First-principles data

formula	space group	system	method	result
tetragonal ordered Hf0.4Zr0.2Ti0.4N	#139	-0.75% isotropic strain within the (001) plane	PET-OMat-S (machine-learned potential)	average volume per atom 11 Å³ per atom
orthorhombic ordered Zr0.5Ti0.5Si	#65	-	GGA-PBE	average volume per atom 16 Å³ per atom
rhombohedral AlBN2	#160	+0.5% uniaxial deformation along [0001]	GGA-PBEsol	ΔE vs. the undeformed cell 0.380 meV per atom; uniaxial stress (+ tensile, − compressive) 3.178 GPa
rhombohedral ordered Ge0.75Si0.25O2	#148	-0.8% uniaxial deformation along [1-100]	PBE+D3	hole effective mass m_h* harmonically averaged over directions 0.817 m₀